Calculated properties

cleavage of Si(C(CH3)3)(OH)2-OSiH3 at its Si-O bond by H3PO4 in water, as a cluster model for a low-k film or a silane monolayer, 1 M etchant, 3 more waters treated explicitly, associative channel, distinct from the lowest-lying path found; ωB97M-V/SMD//B3LYP-D4 (remark: this method missed its lab check); Gibbs energy barrier at 25 °C (largest rise from the reactants or any minimum reached first): 100.6 kJ/mol
NH2O⁻-induced Si–C bond scission in Si(OH)2F–CH3 (low-k OSG cluster model) in aqueous solution, 1 M etchant, 3 more waters treated explicitly, associative channel, distinct from the lowest-lying path found; ωB97M-V/SMD//B3LYP-D4 (remark: this method missed its lab check); Gibbs energy barrier at 25 °C (largest rise from the reactants or any minimum reached first): 152.7 kJ/mol
breaking of the Si-N bond by HF2⁻(aq) in SiN_x modeled as the cluster Si(NH2)2(OH)-NHSiH3, associative path, 1 extra explicit water, 1 M etchant; r2SCAN-D4/SMD//B3LYP-D4 (remark: this method missed its lab check; probably overstates the barrier, as another protonated group would leave first; with so few waters the barrier may be far off; ωB97M-V's Si-N barriers are far below those from measured etch rates); Gibbs energy barrier at 25 °C (largest rise from the reactants or any minimum reached first): 63.8 kJ/mol; log10 of the Eyring rate per bond in s⁻¹ (25 °C, 1 mol/L of etchant): 1.6
reaction of H3PO4 with Si(OSiH3)(OH)2–OSiH3 (model compound for SiO2) that cleaves the Si–O linkage in aqueous solution, 6 extra explicit H2O, [etchant] = 1 M, associative pathway; PBE0-D3(BJ)/SMD//B3LYP-D4 (remark: this method missed its lab check); Gibbs energy barrier at 25 °C (largest rise from the reactants or any minimum reached first): 71.0 kJ/mol; log10 of the Eyring rate per bond in s⁻¹ (25 °C, 1 mol/L of etchant): 0.4
aqueous cleavage of the Si-N bond of Si(SiH3)3-NHSiH3 (a cluster model of silicon-rich nitride) by F⁻, 3 extra explicit H2O, [etchant] = 1 M, associative pathway; ωB97M-V/C-PCM//B3LYP-D4 (remark: this method missed its lab check; the vibrations don't confirm a saddle; ωB97M-V's Si-N barriers are far below those from measured etch rates); Gibbs energy barrier at 25 °C (largest rise from the reactants or any minimum reached first): 79.0 kJ/mol; log10 of the Eyring rate per bond in s⁻¹ (25 °C, 1 mol/L of etchant): -1.1
breaking of the Si-N bond by OH⁻(aq) in SiN_x modeled as the cluster Si(OH)3-NHSiH3, no extra explicit H2O, [etchant] = 1 M, associative mechanism; r2SCAN-D4/SMD//B3LYP-D4 (remark: this method missed its lab check; with so few waters the barrier may be far off; ωB97M-V's Si-N barriers are far below those from measured etch rates); Gibbs energy barrier at 25 °C (largest rise from the reactants or any minimum reached first): 69.0 kJ/mol; log10 of the Eyring rate per bond in s⁻¹ (25 °C, 1 mol/L of etchant): 0.7
hydrolytic cleavage of the silicon–oxygen bond of the SiO2 model compound Si(OH)3-OSi(OSiH3)3 facilitated by aqueous H3PO4, 1 M etchant, 3 more waters treated explicitly, associative channel, distinct from the lowest-lying path found; PBE0-D3(BJ)/SMD//B3LYP-D4 (remark: this method missed its lab check); Gibbs energy barrier at 25 °C (largest rise from the reactants or any minimum reached first): 65.6 kJ/mol
oxidation of Si(SiH3)2(OH)-H at its Si-H bond by H2O2 with added NH3 in aqueous solution (cluster model of Si), +3 explicit H2O, [etchant] = 1 mol/L, preassociated, alternative to the lowest path, single-step oxidation; ωB97M-V/C-PCM//B3LYP-D4 (remark: this method missed its lab check; probably too high, as this functional overestimates saddles with a long O-O bond); Gibbs energy barrier at 25 °C (largest rise from the reactants or any minimum reached first): 107.9 kJ/mol
reaction of HF with Ga(OH)2(H2O)–AsH2 (model compound for GaAs) that cleaves the Ga–As linkage in aqueous solution, explicit solvation +1 H₂O, etchant 1 mol·L⁻¹, initial binding of the incoming group at the metal; LC-ωPBE-D3(BJ)/SMD//B3LYP-D4 (remark: this method missed its lab check; the metal has fewer neighbors than in many solids, so may react far more easily than its film; the metal may hold too few waters; ωB97M-V's barriers on metals are below measured ones); Gibbs energy barrier at 25 °C (largest rise from the reactants or any minimum reached first): 59.9 kJ/mol; log10 of the Eyring rate per bond in s⁻¹ (25 °C, 1 mol/L of etchant): 2.3
reaction of HCl with Ti(OH)2F–OTi(OH)3 (model compound for TiO2) that cleaves the Ti–O linkage in aqueous solution, 3 further explicit waters, etchant at 1 mol/L, its parts already together, a second alternative to the lowest path found, a path on which the metal first binds the new group; ωB97M-V/SMD//B3LYP-D4 (remark: this method missed its lab check; the metal has fewer neighbors than in many solids, so may react far more easily than its film; the metal may hold too few waters; ωB97M-V's barriers on metals are below measured ones; forms with a further bridge, which can be much lower, were left out); Gibbs energy barrier at 25 °C (largest rise from the reactants or any minimum reached first): 45.0 kJ/mol
aqueous cleavage of the Si-Si bond of SiF3-SiH2CH3 (a cluster model of carbon-doped silicon) by water, 3 further explicit waters, in pure water, a second alternative to the lowest path found, associative path; LC-ωPBE-D3(BJ)/SMD//B3LYP-D4 (remark: this method missed its lab check; a structure keeps a stray imaginary mode); Gibbs energy barrier at 25 °C (largest rise from the reactants or any minimum reached first): 137.7 kJ/mol
breaking of the Si-N bond by OH⁻(aq) in SiN_x modeled as the cluster Si(OH)3-NH2, 6 extra explicit H2O, [etchant] = 1 M, associative pathway; r2SCAN-D4/SMD//B3LYP-D4 (remark: this method missed its lab check; ωB97M-V's Si-N barriers are far below those from measured etch rates); Gibbs energy barrier at 25 °C (largest rise from the reactants or any minimum reached first): 46.0 kJ/mol; log10 of the Eyring rate per bond in s⁻¹ (25 °C, 1 mol/L of etchant): 4.7
hydrolytic Si–F bond cleavage by aqueous acid (H3O⁺) in the Si(SiH3)3–F cluster model of halogen-etched Si, reactants plus 6 explicit H2O, etchant conc. 1 M, direct non-adduct route; ωB97M-V/C-PCM//B3LYP-D4 (remark: this method missed its lab check; probably too high, as the hydronium must stay beside the bond); Gibbs energy barrier at 25 °C (largest rise from the reactants or any minimum reached first): 76.6 kJ/mol; log10 of the Eyring rate per bond in s⁻¹ (25 °C, 1 mol/L of etchant): -0.6
aqueous cleavage of the B-N bond of B(OH)2-NHBH2 (a cluster model of boron nitride) by water, associative reaction in pure water with 3 more waters included explicitly, alternative to the lowest route found; PBE0-D3(BJ)/SMD//B3LYP-D4 (remark: this method missed its lab check; a structure keeps a stray imaginary mode); Gibbs energy barrier at 25 °C (largest rise from the reactants or any minimum reached first): 99.0 kJ/mol
reaction of HBr with Zn(OH)(H2O)2–SH (model compound for ZnS) that cleaves the Zn–S linkage in aqueous solution, 3 extra explicit H2O, [preassociated etchant] = 1 M, direct route, no adduct; LC-ωPBE-D3(BJ)/SMD//B3LYP-D4 (remark: this method missed its lab check; the metal has fewer neighbors than in many solids, so may react far more easily than its film; the metal may hold too few waters; ωB97M-V's barriers on metals are below measured ones); Gibbs energy barrier at 25 °C (largest rise from the reactants or any minimum reached first, even off the path): 67.8 kJ/mol; log10 of the Eyring rate per bond in s⁻¹ (25 °C, 1 mol/L of preassociated etchant): 0.9
the aqueous cleavage of the Si-Si bond of SiH(OSiH3)(SiH3)-SiH3 (a cluster model of silicon's native oxide) by water (helped by NH3), 3 further explicit waters, etchant at 1 mol/L, associative path; r2SCAN-D4/SMD//B3LYP-D4 (remark: this method missed its lab check); Gibbs energy barrier at 25 °C (largest rise from the reactants or any minimum reached first): 50.7 kJ/mol; log10 of the Eyring rate per bond in s⁻¹ (25 °C, 1 mol/L of etchant): 3.9